Computed values

orthorhombic Cd2GeS4 (Pnma), temperature: 300
functional: Boltzmann equation in PET-MAD, on a structure that the potential relaxed and DFT didn't
mean lattice thermal conductivity κ_L at 300 K (BTE, machine learning potential): 1.13 W m⁻¹ K⁻¹
highest principal lattice thermal conductivity at 300 K from the Peierls–Boltzmann equation with a machine-learned force field: 1.51 W m⁻¹ K⁻¹
LTC in the most thermally resistive direction at 300 K from the phonon Boltzmann equation with MLIP force constants: 0.79 W m⁻¹ K⁻¹
MLIP-based Boltzmann-transport lattice thermal conductivity anisotropy (highest/lowest direction) at 300 K: 1.92
isotopically pure mean κ_L at 300 K (MLIP, BTE): 1.14 W m⁻¹ K⁻¹
MLIP-predicted mean relative line width of the phonon modes at 300 K from the Peierls-Boltzmann equation: 4.81 %

tetragonal MoGaGe2 (P42/mnm), temperature: 300
functional: Boltzmann equation in PET-MAD, on a structure that the potential relaxed and DFT didn't
mean lattice thermal conductivity κ_L at 300 K (BTE, machine learning potential): 4.18 W m⁻¹ K⁻¹
highest principal lattice thermal conductivity at 300 K from the Peierls–Boltzmann equation with a machine-learned force field: 4.29 W m⁻¹ K⁻¹
LTC in the most thermally resistive direction at 300 K from the phonon Boltzmann equation with MLIP force constants: 3.96 W m⁻¹ K⁻¹
MLIP-based Boltzmann-transport lattice thermal conductivity anisotropy (highest/lowest direction) at 300 K: 1.08
isotopically pure mean κ_L at 300 K (MLIP, BTE): 4.34 W m⁻¹ K⁻¹
MLIP-predicted mean relative line width of the phonon modes at 300 K from the Peierls-Boltzmann equation: 1.37 %